Relaxed structures from a DFT study of these cases:
- Nb in place of one Si atom in the top plane of the Si/Ti-terminated Ti5Si3(0001) surface
- Nb in place of one Si atom 2.6 Å below the Si/Ti-terminated Ti5Si3(0001) surface
- Nb in place of one Si atom 5.1 Å below the Si/Ti-terminated Ti5Si3(0001) surface

They can include metastable forms, forms that only their symmetry keeps from distorting, and reference structures, such as a clean host or a free molecule. Many lattices were held, and may come from another functional. Learned potentials proposed many of the starting structures, and made any amorphous part.

A slab (1 Nb, 17 Si and 28 Ti atoms), relaxed in rev-vdW-DF2 with the first 16 atoms held:
46
Lattice="7.4436 0 0 -3.7218 6.4463 0 0 0 26.3" pbc="T T F"
Si 2.915 0 5.5
Ti 5.585 0 5.5
Ti 0.929 1.609 5.5
Si -1.458 2.524 5.5
Si 2.264 3.922 5.5
Ti -2.793 4.837 5.5
Ti 3.722 2.149 6.776
Ti 0 4.298 6.776
Ti 1.858 0 8.052
Si 4.529 0 8.052
Ti -0.929 1.609 8.052
Si 1.458 2.524 8.052
Si -2.264 3.922 8.052
Ti 2.793 4.837 8.052
Ti 3.722 2.149 9.328
Ti 0 4.298 9.328
Si 2.922 0 10.602
Ti 5.599 0 10.605
Ti 0.922 1.598 10.605
Si -1.462 2.532 10.605
Si 2.26 3.916 10.602
Ti -2.798 4.847 10.601
Ti 3.72 2.148 11.877
Ti 0.001 4.299 11.877
Ti 1.847 0.004 13.143
Si -2.265 3.924 13.148
Ti 2.795 4.849 13.143
Si 4.52 0 13.158
Ti -0.927 1.606 13.168
Si 1.461 2.532 13.158
Ti 3.739 2.154 14.441
Ti -0.013 4.285 14.441
Si 2.953 0.009 15.706
Ti 5.615 0.015 15.666
Ti 0.901 1.591 15.666
Si 2.237 3.893 15.706
Ti -2.796 4.842 15.713
Si -1.489 2.579 15.815
Ti 3.754 2.152 17.135
Ti -0.02 4.272 17.135
Ti -0.827 1.432 18.075
Ti 2.841 4.845 18.117
Ti -1.895 6.408 18.116
Si 1.482 2.499 18.249
Si 0.816 6.412 18.25
Nb -2.257 3.909 18.376

A slab (1 Nb, 17 Si and 28 Ti atoms), relaxed in rev-vdW-DF2 with the first 16 atoms held:
46
Lattice="7.4436 0 0 -3.7218 6.4463 0 0 0 26.3" pbc="T T F"
Si 2.915 0 5.5
Ti 5.585 0 5.5
Ti 0.929 1.609 5.5
Si -1.458 2.524 5.5
Si 2.264 3.922 5.5
Ti -2.793 4.837 5.5
Ti 3.722 2.149 6.776
Ti 0 4.298 6.776
Ti 1.858 0 8.052
Si 4.529 0 8.052
Ti -0.929 1.609 8.052
Si 1.458 2.524 8.052
Si -2.264 3.922 8.052
Ti 2.793 4.837 8.052
Ti 3.722 2.149 9.328
Ti 0 4.298 9.328
Si 2.918 0 10.595
Ti 5.587 0 10.631
Ti 0.916 1.597 10.585
Si -1.46 2.533 10.608
Si 2.261 3.914 10.608
Ti 4.638 4.849 10.585
Ti 3.729 2.134 11.877
Ti 0.007 4.312 11.877
Ti 1.814 0 13.116
Ti -0.925 1.602 13.141
Si 1.457 2.532 13.138
Si 5.178 3.914 13.138
Ti 2.797 4.844 13.141
Si 4.502 0 13.256
Ti 3.716 2.175 14.439
Ti -0.005 4.271 14.439
Ti 5.841 0 15.721
Ti 0.928 1.566 15.714
Si -1.468 2.561 15.711
Si 2.254 3.885 15.712
Ti -2.794 4.88 15.715
Nb 3.156 0 15.761
Ti 3.718 2.222 17.19
Ti -0.005 4.224 17.19
Ti -0.933 1.627 18.113
Ti 2.789 4.819 18.112
Ti 1.858 0 18.152
Si 4.532 0 18.158
Si 1.439 2.49 18.366
Si -2.283 3.957 18.367

A slab (1 Nb, 17 Si and 28 Ti atoms), relaxed in rev-vdW-DF2 with the first 16 atoms held:
46
Lattice="7.4436 0 0 -3.7218 6.4463 0 0 0 26.3" pbc="T T F"
Si 2.915 0 5.5
Ti 5.585 0 5.5
Ti 0.929 1.609 5.5
Si -1.458 2.524 5.5
Si 2.264 3.922 5.5
Ti -2.793 4.837 5.5
Ti 3.722 2.149 6.776
Ti 0 4.298 6.776
Ti 1.858 0 8.052
Si 4.529 0 8.052
Ti -0.929 1.609 8.052
Si 1.458 2.524 8.052
Si -2.264 3.922 8.052
Ti 2.793 4.837 8.052
Ti 3.722 2.149 9.328
Ti 0 4.298 9.328
Si 2.917 0.003 10.596
Ti 5.594 0.003 10.588
Ti 0.922 1.603 10.588
Si 2.26 3.922 10.597
Ti -2.816 4.877 10.564
Si -1.475 2.555 10.71
Ti 3.686 2.128 11.879
Ti 0.035 4.319 11.879
Ti -0.824 1.427 13.198
Si 1.471 2.539 13.183
Nb -2.163 3.746 13.202
Ti 2.826 4.863 13.191
Ti -1.903 6.431 13.19
Si 0.788 6.441 13.183
Ti 3.687 2.13 14.49
Ti 0.033 4.318 14.49
Si -1.485 2.572 15.648
Si 2.944 0.006 15.768
Ti 0.919 1.59 15.76
Si 2.244 3.9 15.768
Ti -2.826 4.894 15.801
Ti 1.885 6.445 15.76
Ti 3.72 2.152 17.213
Ti -0.003 4.3 17.213
Ti -0.947 1.639 18.074
Ti 1.879 0.004 18.153
Ti 2.778 4.82 18.153
Si 4.567 0.009 18.34
Si 1.43 2.495 18.34
Si -2.282 3.951 18.357
